{"compound": "Al2O3/As-terminated GaAs(001)", "system": "As atom (bonded to 2 Ga at 2.40 to 2.42 Å and 1 Al at 2.68 Å; 0.0 Å from the defect's centre; 0.7 Å into the GaAs from the interface) at an As dangling bond (backed by two Ga and one Al) (charge -1; 0.7 Å into the GaAs from the interface) in a stack", "method": "HSE06 ΔSCF", "remark": "atoms' shifts narrowly missed their lab check; one small model of the interface", "As 3d binding energy shift with respect to the same atom without the defect [eV]": -1.09}